{"compound": "HfO2: the (−111) surface of monoclinic HfO2 with 4 H added and 1 O removed, structure 7a094c", "method": "PBEsol", "E − E_initial [eV]": -0.33}
{"compound": "Si: the Si(001) surface with 1 P and 1 H added, structure 26a364", "method": "DFT (r2SCAN)", "E − E_initial [eV]": -1.65}